[RPBE] Au9In2Sn [P-3m1]: density of states within about 0.4 eV of the Fermi energy = 0.325 states/eV per atom